Calculated properties

Task: estimate the LAK on r²SCAN geometries result for a Zn atom (bonded to 4 O at 1.90 to 2.10 Å) in amorphous InGaZnO4 with a low mass density of 5.53 g cm⁻³ (defect-free, quenched sample 7) (remark: such values missed their lab check; a learned potential made the glass).
Answer: ⁶⁷Zn quadrupole coupling C_Q (eQV_zz/h) 25.2 MHz

Q: What does r²SCAN give for a Zn atom (bonded to 3 O and 1 H; to 4 O without the defect; 1.77 Å from the defect) at an O vacancy holding one H (charge +1; as H on metal; the missing O was bonded to 1 In and 3 Zn; nearest metals Zn at 1.7 Å, Zn at 1.9 Å, In at 2.2 Å, Zn at 2.5 Å and Ga at 3.6 Å) in amorphous multicomponent oxide with In, Ga and Zn cations in a mole ratio of 1:1:4 (remark: such values missed their lab check; a learned potential made the glass)?
A: The ⁶⁷Zn quadrupole coupling C_Q (eQV_zz/h) is -19.1 MHz and the η_Q is 0.85.